Computed values

With r2SCAN+D4, we obtain for vanadia (space group P4_2/m) an E_f of -2.45 eV/atom. Experiment gives V2O5 (orthorhombic, Pmmn) a formation enthalpy of -1551 kJ/mol (298 K).
Calculations on dicalcium cuprate (space group Immm) with DFT-r2SCAN yield a net magnetization of 0.00 μ_B/atom.
With DFT-r2SCAN, we obtain for Pd15B2 (space group P3) a density ρ of 11.12 g/cm3, a formation energy with respect to competing phases of 31 meV/atom, a cohesive energy (E_coh) of 4.48 eV/atom and a DOS at E_F of 0.75 per eV per atom.
Calculations on kotoite-type cadmium orthoborate with DFT-r2SCAN yield a density ρ of 5.83 g/cm3, a formation energy with respect to competing phases of -11 meV/atom and a cohesive energy (E_coh) of 4.89 eV/atom.
Calculations on Mg4W3O12(O2) (space group C2/c) with r2SCAN+U yield a theoretical band-gap energy of 1.66 eV.
With DFT-r2SCAN, we obtain for Cu5Re2O10 (space group P-1) a density ρ of 5.37 g/cm3, a formation energy with respect to competing phases of 72 meV/atom, a cohesive energy (E_coh) of 4.83 eV/atom and a DOS at E_F of 0.32 per eV per atom.
Calculations on As2S9 (space group R32) with r2SCAN+rVV10, without spin-orbit coupling, at 300 K yield a conduction-band density of states effective mass of 0.54 m0 and a valence-band DOS effective mass of 10.95 m0.
With DFT-r2SCAN, we obtain for Ge7Si25 (space group P1) a density ρ of 3.04 g/cm3, a formation energy with respect to competing phases of 6 meV/atom and a cohesive energy (E_coh) of 4.49 eV/atom.
Calculations on the neutral C vacancy (V_C) in ordered Ta0.5Nb0.5C (space group R-3m) (C-rich) with DFT-r2SCAN yield an E_form of 0.35 eV.
With r2SCAN+rVV10, we obtain for BeGaPSe (space group R3m) a net magnetization of 0.00 μ_B/atom.
Calculations on In4TiO8 (space group R3) with DFT-r2SCAN yield a modulus of rigidity (G) of 51 GPa and a tensile modulus of 135 GPa.
With r2SCAN+U+rVV10, we obtain for the (01-15) surface of CuNiF6 (space group R-3) an E_surf of 0.98 J/m2.
Calculations on K18Ni10Sn11O40 (space group P1) with r2SCAN+U yield an E_f of -1.68 eV/atom.
Calculations on Cu3O4 (space group C2/m) with r2SCAN+U+rVV10 yield a bulk elastic modulus of 136 GPa.
With DFT-r2SCAN, we obtain for Na15CuMo8O32 (space group R-3m) a modulus of rigidity (G) of 27 GPa and a tensile modulus of 72 GPa.
Calculations on the (010) facet of NaSrCaSiO4F (space group Ima2) with DFT-r2SCAN yield an E_surf of 0.80 J/m2.
With r2SCAN+rVV10, we obtain for thallium magnesium trifluoride (space group P6_3/mmc) a density ρ of 6.89 g/cm3, a formation energy with respect to competing phases of 1 meV/atom and a cohesive energy (E_coh) of 4.46 eV/atom.
Calculations on RaCd2As2 (space group P-3m1) (elements: metals) with r2SCAN+rVV10 yield a lowest energy change on exchanging the positions of two dissimilar atoms of 3.49 eV.
With DFT-r2SCAN, we obtain for interstitial He in Pd7Al12 (space group P3m1) a ΔM_tot of the cell on adding one He atom of 0.00 μ_B.
With DFT-r2SCAN, we obtain for the (110) facet of Zr3Pd3Sb4 (space group I-43d) (remark: on (110), C next to Zr, H to Pd and Zr) a r2SCAN energy of CH4 fragments coadsorbed on neighboring sites of 0.07 eV.
Calculations on Ag4O2N2S (space group Pna2_1) with r2SCANh yield an E_f of -0.04 eV/atom.
With DFT-r2SCAN, we obtain for LuZr2Pt3Sn2Bi (space group Imm2) an E_f of -1.11 eV/atom.
With DFT-r2SCAN, we obtain for the (110) facet of Cu4Pd12S7 (space group I-43m) (remark: on the CuPd2 side of (110), next to Pd) an activation barrier E_a for H2(ads) dissociation calculated with the r2SCAN functional of 0.08 eV, a r2SCAN TS energy for H2 dissociation relative to the gas-phase molecule and clean surface of -0.64 eV and a r2SCAN energy of H2 fragments coadsorbed on neighboring sites of -0.81 eV.
With r2SCAN+rVV10, we obtain for the (13-40) facet of Tl4AlBr3Cl4 (space group P6_3) an E_surf of 0.18 J/m2.